First-principles data

Formula  Method  Remark  Result
single Pd atom adsorbed at a close-packed step of Al(100)  transition-state theory on r2SCAN+rVV10  this method missed its lab check on barriers  hopping rate per path along the step edge, at its foot, at 25 °C 55 s⁻¹; hopping rate per path along the step edge, at its foot, at 100 °C 8100 s⁻¹; hopping rate per path along the step edge, at its foot, at 250 °C 2.4e+06 s⁻¹; hopping rate per path along the step edge, at its foot, at 400 °C 5.7e+07 s⁻¹
single Ag atom adsorbed at a close-packed step of Ni(100)  transition-state theory on RPBE  the same calculation in r2SCAN+rVV10 missed its lab check on barriers; only a scale, as the barrier is under 3 kT  hopping rate per path along the step edge, at its foot, at 400 °C 1.2e+11 s⁻¹
single Ti atom adsorbed at a close-packed step of W(110)  transition-state theory on PBEsol with r2SCAN+rVV10's prefactor  the same calculation in r2SCAN+rVV10 missed its lab check on barriers  hopping rate per path along the step edge, at its foot, at 25 °C 400 s⁻¹; hopping rate per path along the step edge, at its foot, at 100 °C 40000 s⁻¹; hopping rate per path along the step edge, at its foot, at 250 °C 7.4e+06 s⁻¹; hopping rate per path along the step edge, at its foot, at 400 °C 1.3e+08 s⁻¹
single Ru atom adsorbed at the B step edge (triangular microfacet) of Hf(0001)  transition-state theory on r2SCAN+rVV10 with PBEsol's prefactor  this method missed its lab check on barriers; the adatom is metastable, as it's lower once it enters or rearranges the surface; the slab's magnetism may be an artefact  hopping rate per path along the step edge, at its foot, at 25 °C 7.2e+09 s⁻¹; hopping rate per path along the step edge, at its foot, at 100 °C 2.3e+10 s⁻¹; hopping rate per path along the step edge, at its foot, at 250 °C 9.1e+10 s⁻¹
a single Ru adatom at an A step (with a square microfacet) of Re(0001)  transition-state theory on RPBE with r2SCAN+rVV10's prefactor  the same calculation in r2SCAN+rVV10 missed its lab check on barriers  hopping rate per path along the step edge, at its foot, at 25 °C 2.9e-07 s⁻¹; hopping rate per path along the step edge, at its foot, at 100 °C 0.0022 s⁻¹; hopping rate per path along the step edge, at its foot, at 250 °C 61 s⁻¹; hopping rate per path along the step edge, at its foot, at 400 °C 18000 s⁻¹
single Hf atom adsorbed at an A-type, square-microfaceted step of Co(0001)  transition-state theory on r2SCAN+rVV10 with RPBE's prefactor  this method missed its lab check on barriers; only a scale, as the barrier is under 3 kT  hopping rate per path along the step edge, at its foot, at 250 °C 1.3e+11 s⁻¹; hopping rate per path along the step edge, at its foot, at 400 °C 2.2e+11 s⁻¹
single Fe atom adsorbed at an A-type, square-microfaceted step of Au(111)  transition-state theory on PBEsol with r2SCAN+rVV10's prefactor  the same calculation in r2SCAN+rVV10 missed its lab check on barriers; the adatom is metastable, as it's lower once it enters or rearranges the surface  hopping rate per path along the step edge, at its foot, at 25 °C 16 s⁻¹; hopping rate per path along the step edge, at its foot, at 100 °C 3100 s⁻¹; hopping rate per path along the step edge, at its foot, at 250 °C 1.3e+06 s⁻¹; hopping rate per path along the step edge, at its foot, at 400 °C 3.5e+07 s⁻¹
single Ru atom adsorbed at a close-packed step of Pt(100)  transition-state theory on PBEsol with r2SCAN+rVV10's prefactor  the same calculation in r2SCAN+rVV10 missed its lab check on barriers  hopping rate per path along the step edge, at its foot, at 25 °C 0.00040 s⁻¹; hopping rate per path along the step edge, at its foot, at 100 °C 0.69 s⁻¹; hopping rate per path along the step edge, at its foot, at 250 °C 3300 s⁻¹; hopping rate per path along the step edge, at its foot, at 400 °C 370000 s⁻¹
single Hf atom adsorbed at the B step edge (triangular microfacet) of Ti(0001)  transition-state theory on RPBE with PBEsol's prefactor  the same calculation in r2SCAN+rVV10 missed its lab check on barriers; the adatom is metastable, as it's lower once it enters or rearranges the surface  hopping rate per path along the step edge, at its foot, at 25 °C 1.5e+08 s⁻¹; hopping rate per path along the step edge, at its foot, at 100 °C 9.4e+08 s⁻¹; hopping rate per path along the step edge, at its foot, at 250 °C 7.9e+09 s⁻¹; hopping rate per path along the step edge, at its foot, at 400 °C 2.6e+10 s⁻¹
single Ni atom adsorbed at an A-type, square-microfaceted step of Ir(111)  transition-state theory on r2SCAN+rVV10  this method missed its lab check on barriers; functionals disagree on its spin  hopping rate per path along the step edge, at its foot, at 25 °C 0.13 s⁻¹; hopping rate per path along the step edge, at its foot, at 100 °C 75 s⁻¹; hopping rate per path along the step edge, at its foot, at 250 °C 110000 s⁻¹; hopping rate per path along the step edge, at its foot, at 400 °C 5.9e+06 s⁻¹
single Zr atom adsorbed at a close-packed step of Mo(110)  transition-state theory on RPBE with r2SCAN+rVV10's prefactor  the same calculation in r2SCAN+rVV10 missed its lab check on barriers  hopping rate per path along the step edge, at its foot, at 25 °C 53000 s⁻¹; hopping rate per path along the step edge, at its foot, at 100 °C 1.8e+06 s⁻¹; hopping rate per path along the step edge, at its foot, at 250 °C 1e+08 s⁻¹; hopping rate per path along the step edge, at its foot, at 400 °C 9.7e+08 s⁻¹
single Au atom adsorbed at an A-type, square-microfaceted step of Zn(0001)  transition-state theory on PBEsol with r2SCAN+rVV10's prefactor  the same calculation in r2SCAN+rVV10 missed its lab check on barriers  hopping rate per path along the step edge, at its foot, at 25 °C 2.7e+06 s⁻¹; hopping rate per path along the step edge, at its foot, at 100 °C 4.1e+07 s⁻¹; hopping rate per path along the step edge, at its foot, at 250 °C 9e+08 s⁻¹; hopping rate per path along the step edge, at its foot, at 400 °C 5e+09 s⁻¹
single Ru atom adsorbed at a close-packed step of Nb(110)  transition-state theory on RPBE with PBEsol's prefactor  the same calculation in r2SCAN+rVV10 missed its lab check on barriers; the adatom is metastable, as it's lower once it enters or rearranges the surface; the slab's magnetism may be an artefact  hopping rate per path along the step edge, at its foot, at 25 °C 130000 s⁻¹; hopping rate per path along the step edge, at its foot, at 100 °C 3.6e+06 s⁻¹; hopping rate per path along the step edge, at its foot, at 250 °C 1.6e+08 s⁻¹; hopping rate per path along the step edge, at its foot, at 400 °C 1.3e+09 s⁻¹
single Mn atom adsorbed at a close-packed step of V(110)  transition-state theory on r2SCAN+rVV10 with PBEsol's prefactor  this method missed its lab check on barriers; functionals disagree on its spin  hopping rate per path along the step edge, at its foot, at 25 °C 2.5e+09 s⁻¹; hopping rate per path along the step edge, at its foot, at 100 °C 1.1e+10 s⁻¹; hopping rate per path along the step edge, at its foot, at 250 °C 6.3e+10 s⁻¹; hopping rate per path along the step edge, at its foot, at 400 °C 1.6e+11 s⁻¹
single W atom adsorbed at the B step edge (triangular microfacet) of Cu(111)  transition-state theory on r2SCAN+rVV10  this method missed its lab check on barriers; the adatom is metastable, as it's lower once it enters or rearranges the surface; functionals disagree on its spin  hopping rate per path along the step edge, at its foot, at 25 °C 3.2e+07 s⁻¹; hopping rate per path along the step edge, at its foot, at 100 °C 2.8e+08 s⁻¹; hopping rate per path along the step edge, at its foot, at 250 °C 3.3e+09 s⁻¹; hopping rate per path along the step edge, at its foot, at 400 °C 1.3e+10 s⁻¹
single Hf atom adsorbed at the B step edge (triangular microfacet) of Rh(111)  transition-state theory on RPBE with PBEsol's prefactor  the same calculation in r2SCAN+rVV10 missed its lab check on barriers  hopping rate per path along the step edge, at its foot, at 25 °C 870000 s⁻¹; hopping rate per path along the step edge, at its foot, at 100 °C 1.5e+07 s⁻¹; hopping rate per path along the step edge, at its foot, at 250 °C 3.8e+08 s⁻¹; hopping rate per path along the step edge, at its foot, at 400 °C 2.3e+09 s⁻¹